DFT results

According to transition-state theory on HSE06-D3(BJ)//r²SCAN+rVV10, bis(cyclopentadienyl)ruthenium adsorbed on a full inhibitor layer of bis(dimethylamino)dimethylsilane (bound by SiMe2(NMe2)2 + H* → SiC4H12N* + C2H7N; 0.7 per nm²) on methylated amorphous SiO2 with 2.8 Si-CH3/nm² and 1.4 OH/nm² (model of SiOCH) (simulation cell cross-section 1.45 nm²) (remark: not checked against measurements; one patch of a glass that a learned potential made; the slab may have a lower form; with estimated vibrations) has a Arrhenius activation energy of molecular desorption (250 °C) of 0.60 eV, a log10 of the rate constant of molecular desorption in s⁻¹ (150 °C) of 9.1, a log10 of the rate constant of molecular desorption in s⁻¹ (250 °C) of 10.5 and a log10 of the rate constant of molecular desorption in s⁻¹ (350 °C) of 11.4.